Calculated properties

Q: What does r²SCAN give for magnetite (ferrosoferric oxide) (at a pressure of 5 GPa) (remark: doubtful: the run may have ended in a false, metastable or unconverged electronic or spin state)?
A: The maximum atom-resolved spin moment is 3.953 μ_B.
Experiment gives Fe3O4 (Fd-3m) at ambient pressure an ordered moment of 3.6 μB (single crystal, for Fe, 298 K, B (octahedral) site, possibly 1.2% Ti, room temperature uncertain).

Q: What does SOGGA11 give for BaSr2NiO4 (C2/c) (at 5 GPa)?
A: The maximum atom-resolved spin moment is 1.274 μ_B.